First-principles data

Hg2STe3Zn2 (P3m1, no. 156) by DFT-PBEsol => ΔEf -0.28 eV per atom
Co4IrPtTi2 (P4/mmm, no. 123) by r²SCAN-L (remark: doubtful: it includes the strain energy of another functional's geometry) => ΔEf -0.42 eV per atom
CoGeSi (Pnma, no. 62) by r²SCAN-L (remark: doubtful: it includes the strain energy of another functional's geometry) => ΔEf 0.02 eV per atom
InPO (C2/m) by DFT (r2SCAN) (remark: doubtful: it includes the strain energy of another functional's geometry) => ΔEf -0.80 eV per atom
BeCu2Se4Sn (Aem2, no. 39) by hybrid DFT (HSE06) (remark: doubtful: it includes the strain energy of another functional's geometry) => ΔEf -0.45 eV per atom
Br6HgMn (C2/m, no. 12) by r²SCAN+rVV10 => ΔEf -0.81 eV per atom
CaIr2Sn7 (I4/mmm, no. 139) by PET-OMat-S (machine-learned potential) => ΔEf -0.32 eV per atom
CdMg3Te6Zn2 (Cm, no. 8) by DFT-PBEsol => ΔEf -0.59 eV per atom
InNbPt (P-62m, no. 189) by PET-OMAD-S (machine-learned potential) => ΔEf -0.33 eV per atom
CNTi4 (I-4m2, no. 119) by RPA@r²SCAN => ΔEf -0.97 eV per atom
Ti3Bi2Sb (Cmcm) by MACE-MPA-0 (machine-learned potential) => ΔEf -0.25 eV per atom
Zr6AuBi2 (P-62m) by hybrid DFT (HSE06) => ΔEf -0.48 eV per atom
NbP2Ti3 (I4mm, no. 107) by DFT-PBEsol => ΔEf -1.08 eV per atom
Al4MnNi5 (P4/mmm, no. 123) by DFT-PBEsol => ΔEf -0.54 eV per atom
ScGa (Pnma) by vdW-DF-cx (remark: doubtful: it includes the strain energy of another functional's geometry) => ΔEf -0.64 eV per atom
AgBaGaMg (R3m, no. 160) by hybrid DFT (HSE06) (remark: doubtful: it includes the strain energy of another functional's geometry) => ΔEf -0.28 eV per atom
Sc2GeTe4 (C2/m) by MACE-MPA-0 (machine-learned potential) => ΔEf -0.91 eV per atom
Se4Sn3Te2Zn3 (P3m1, no. 156) by TM (remark: doubtful: it includes the strain energy of another functional's geometry) => ΔEf -0.27 eV per atom
Ni4CuAgIn6 (P2/m) by PET-OMat-S (machine-learned potential) => ΔEf -0.10 eV per atom
Ti4Mn3Pd (P4/mmm) by DFT-PBEsol => ΔEf -0.38 eV per atom
PtSe2TaTe2 (P-3m1, no. 164) by hybrid DFT (HSE06) (remark: doubtful: it includes the strain energy of another functional's geometry) => ΔEf -0.45 eV per atom
Cl5GaH2 (P1, no. 1) by r²SCAN+D3(BJ) => ΔEf -0.96 eV per atom
SnPb3Se2Te2 (Cmmm) by MACE-MPA-0 (machine-learned potential) => ΔEf -0.44 eV per atom
Y5ScPt3Pd3 (Imm2) by DFT (LDA) (remark: doubtful: it includes the strain energy of another functional's geometry) => ΔEf -1.03 eV per atom
Cd2HgS2Te (P3m1, no. 156) by r²SCAN-L (remark: doubtful: it includes the strain energy of another functional's geometry) => ΔEf -0.48 eV per atom
MnPdS2 (R-3m, no. 166) by RPA@PBEsol (remark: doubtful: it includes the strain energy of another functional's geometry) => ΔEf -0.50 eV per atom
Ca2Ga4Sr (Immm, no. 71) by vdW-DF2 => ΔEf -0.54 eV per atom
CoN2O8Sr2 (C2/m, no. 12) by DFT (r2SCAN) => ΔEf -1.30 eV per atom
dicesium uranyl tetrabromide (C2/m, no. 12) by DFT (r2SCAN) => ΔEf -2.38 eV per atom
IrNi2Cu2 (Imm2) by vdW-DF2 (remark: doubtful: it includes the strain energy of another functional's geometry) => ΔEf 0.16 eV per atom
AlGa3In2Se6 (P-1, no. 2), P-1 ordered phase, 40% dissimilar pairs by MACE-MPA-0 (machine-learned potential) (remark: doubtful: it includes the strain energy of another functional's geometry) => ΔEf -0.54 eV per atom
Se2SnTe4W2 (P3m1, no. 156) by MS-PBEl (remark: doubtful: it includes the strain energy of another functional's geometry) => ΔEf -0.03 eV per atom